Computed values

Q: What does r²SCAN give for CrFeNi2 in I-4m2?
A: The ħω_p is 4.07 eV, the rms band velocity at the Fermi level is 3.29 ×10⁵ m/s, the figure of merit ρ_0λ is 11.6 ×10⁻¹⁶ Ω m², the minimum plasma frequency is 3.70 eV, the maximum Drude plasma frequency is 4.73 eV and the best-axis ρλ is 8.58 ×10⁻¹⁶ Ω m².

Task: estimate the r²SCAN result for Fe5Si3 in I4/mcm.
Answer: ħω_p 1.58 eV, rms band velocity at the Fermi level 1.74 ×10⁵ m/s, figure of merit ρ_0λ 39.1 ×10⁻¹⁶ Ω m², minimum plasma frequency 1.38 eV, maximum Drude plasma frequency 1.91 eV and best-axis ρλ 27.3 ×10⁻¹⁶ Ω m²

Task: estimate the r²SCAN result for VNi2Ru in I-4m2.
Answer: ħω_p 4.33 eV, rms band velocity at the Fermi level 2.97 ×10⁵ m/s, figure of merit ρ_0λ 8.79 ×10⁻¹⁶ Ω m² and spin polarization P of the electric current -10 %

Q: What does r²SCAN give for La3Ir4P4 in Immm?
A: The ħω_p is 2.23 eV, the rms band velocity at the Fermi level is 3.24 ×10⁵ m/s, the figure of merit ρ_0λ is 35.1 ×10⁻¹⁶ Ω m², the minimum plasma frequency is 1.81 eV, the maximum Drude plasma frequency is 2.43 eV and the best-axis ρλ is 26.4 ×10⁻¹⁶ Ω m².

Task: estimate the r²SCAN result for Pd3Pt4Zn in C2/m.
Answer: ħω_p 5.59 eV, rms band velocity at the Fermi level 3.85 ×10⁵ m/s, figure of merit ρ_0λ 6.97 ×10⁻¹⁶ Ω m², minimum plasma frequency 3.94 eV, maximum Drude plasma frequency 6.75 eV and best-axis ρλ 4.78 ×10⁻¹⁶ Ω m²

Q: What does r2SCAN+rVV10 give for BaAg2Sb2 in P4/nmm?
A: The ħω_p is 4.17 eV, the rms band velocity at the Fermi level is 7.30 ×10⁵ m/s, the figure of merit ρ_0λ is 22.5 ×10⁻¹⁶ Ω m², the minimum plasma frequency is 1.98 eV, the maximum Drude plasma frequency is 4.91 eV and the best-axis ρλ is 16.7 ×10⁻¹⁶ Ω m².

Task: estimate the r²SCAN result for V2NiP3 in C2/m.
Answer: ħω_p 2.00 eV, rms band velocity at the Fermi level 2.17 ×10⁵ m/s, figure of merit ρ_0λ 29.1 ×10⁻¹⁶ Ω m², minimum plasma frequency 1.73 eV, maximum Drude plasma frequency 2.33 eV and best-axis ρλ 22.1 ×10⁻¹⁶ Ω m²

Task: estimate the r²SCAN result for Mo5Cr3 in Cmmm.
Answer: ħω_p 6.01 eV, rms band velocity at the Fermi level 6.24 ×10⁵ m/s, figure of merit ρ_0λ 8.96 ×10⁻¹⁶ Ω m², minimum plasma frequency 5.73 eV, maximum Drude plasma frequency 6.15 eV and best-axis ρλ 8.48 ×10⁻¹⁶ Ω m²

Q: What does r²SCAN give for Mn3Te4 in C2/m?
A: The ħω_p is 3.13 eV, the rms band velocity at the Fermi level is 4.96 ×10⁵ m/s, the figure of merit ρ_0λ is 26.4 ×10⁻¹⁶ Ω m², the minimum plasma frequency is 2.83 eV, the maximum Drude plasma frequency is 3.62 eV and the best-axis ρλ is 20.3 ×10⁻¹⁶ Ω m².

Task: estimate the r²SCAN result for Tb2Ni3B6 in Cmmm.
Answer: ħω_p 3.28 eV, rms band velocity at the Fermi level 3.79 ×10⁵ m/s, figure of merit ρ_0λ 19.0 ×10⁻¹⁶ Ω m², minimum plasma frequency 2.72 eV, maximum Drude plasma frequency 3.56 eV and best-axis ρλ 16.3 ×10⁻¹⁶ Ω m²

Q: What does r²SCAN give for Sc7Pt2Se2 in Imm2?
A: The ħω_p is 2.12 eV, the rms band velocity at the Fermi level is 2.23 ×10⁵ m/s, the figure of merit ρ_0λ is 26.1 ×10⁻¹⁶ Ω m², the minimum plasma frequency is 0.85 eV, the maximum Drude plasma frequency is 3.37 eV and the best-axis ρλ is 10.8 ×10⁻¹⁶ Ω m².

Q: What does r²SCAN give for CoNiSb6 in C2/m?
A: The ħω_p is 2.29 eV, the rms band velocity at the Fermi level is 3.49 ×10⁵ m/s, the figure of merit ρ_0λ is 34.2 ×10⁻¹⁶ Ω m², the minimum plasma frequency is 2.12 eV, the maximum Drude plasma frequency is 2.38 eV and the best-axis ρλ is 31.8 ×10⁻¹⁶ Ω m².

Task: estimate the r²SCAN result for A15 V3Pd.
Answer: ħω_p 2.42 eV, rms band velocity at the Fermi level 1.95 ×10⁵ m/s and figure of merit ρ_0λ 17.9 ×10⁻¹⁶ Ω m²

Q: What does r2SCAN+rVV10 give for Zr4BBr6 in Pbam?
A: The ħω_p is 1.75 eV, the rms band velocity at the Fermi level is 3.27 ×10⁵ m/s, the figure of merit ρ_0λ is 80.3 ×10⁻¹⁶ Ω m², the minimum plasma frequency is 0.19 eV, the maximum Drude plasma frequency is 3.02 eV and the best-axis ρλ is 28.0 ×10⁻¹⁶ Ω m².

Q: What does r²SCAN give for Ba2RhPdIn6 in Immm?
A: The ħω_p is 2.63 eV, the rms band velocity at the Fermi level is 4.69 ×10⁵ m/s, the figure of merit ρ_0λ is 34.8 ×10⁻¹⁶ Ω m², the minimum plasma frequency is 2.57 eV, the maximum Drude plasma frequency is 2.68 eV and the best-axis ρλ is 33.1 ×10⁻¹⁶ Ω m².

Q: What does r²SCAN give for Au2AgGe in Fm-3m?
A: The ħω_p is 6.04 eV, the rms band velocity at the Fermi level is 12.1 ×10⁵ m/s and the figure of merit ρ_0λ is 16.4 ×10⁻¹⁶ Ω m².

Task: estimate the r2SCAN+rVV10 result for AsTe in P-3m1.
Answer: ħω_p 0.91 eV, rms band velocity at the Fermi level 4.37 ×10⁵ m/s, figure of merit ρ_0λ 278 ×10⁻¹⁶ Ω m², minimum plasma frequency 0.59 eV, maximum Drude plasma frequency 1.04 eV and best-axis ρλ 222 ×10⁻¹⁶ Ω m²

Q: What does r2SCAN+rVV10 give for Sr2Pd2Bi3 in Cmcm?
A: The ħω_p is 2.66 eV, the rms band velocity at the Fermi level is 4.77 ×10⁵ m/s, the figure of merit ρ_0λ is 34.9 ×10⁻¹⁶ Ω m², the minimum plasma frequency is 1.96 eV, the maximum Drude plasma frequency is 3.03 eV and the best-axis ρλ is 27.7 ×10⁻¹⁶ Ω m².

Q: What does r²SCAN give for Mg3ZrPt4 in Pmma?
A: The ħω_p is 4.37 eV, the rms band velocity at the Fermi level is 6.69 ×10⁵ m/s, the figure of merit ρ_0λ is 18.5 ×10⁻¹⁶ Ω m², the minimum plasma frequency is 3.64 eV, the maximum Drude plasma frequency is 4.76 eV and the best-axis ρλ is 16.0 ×10⁻¹⁶ Ω m².

Task: estimate the r²SCAN result for Y2NiPd3Al4 in P-4m2.
Answer: ħω_p 5.02 eV, rms band velocity at the Fermi level 5.11 ×10⁵ m/s, figure of merit ρ_0λ 10.7 ×10⁻¹⁶ Ω m², minimum plasma frequency 3.96 eV, maximum Drude plasma frequency 5.47 eV and best-axis ρλ 8.66 ×10⁻¹⁶ Ω m²

Task: estimate the r²SCAN result for Mg5InAl2 in I4/mcm.
Answer: ħω_p 5.41 eV, rms band velocity at the Fermi level 8.28 ×10⁵ m/s, figure of merit ρ_0λ 14.8 ×10⁻¹⁶ Ω m², minimum plasma frequency 5.31 eV, maximum Drude plasma frequency 5.60 eV and best-axis ρλ 14.8 ×10⁻¹⁶ Ω m²

Task: estimate the r2SCAN+rVV10 result for Na3Sr2YbBi3 in Amm2.
Answer: ħω_p 0.44 eV, rms band velocity at the Fermi level 2.14 ×10⁵ m/s, minimum plasma frequency 0.34 eV, maximum Drude plasma frequency 0.60 eV and best-axis ρλ 639 ×10⁻¹⁶ Ω m²

Q: What does r²SCAN give for TaW3 in Immm?
A: The ħω_p is 6.47 eV, the rms band velocity at the Fermi level is 8.87 ×10⁵ m/s, the figure of merit ρ_0λ is 11.2 ×10⁻¹⁶ Ω m², the minimum plasma frequency is 6.33 eV, the maximum Drude plasma frequency is 6.55 eV and the best-axis ρλ is 10.7 ×10⁻¹⁶ Ω m².

Q: What does r²SCAN give for In3Ga2Sn3 in Immm?
A: The ħω_p is 8.51 eV, the rms band velocity at the Fermi level is 12.1 ×10⁵ m/s, the figure of merit ρ_0λ is 8.90 ×10⁻¹⁶ Ω m², the minimum plasma frequency is 8.17 eV, the maximum Drude plasma frequency is 8.89 eV and the best-axis ρλ is 8.13 ×10⁻¹⁶ Ω m².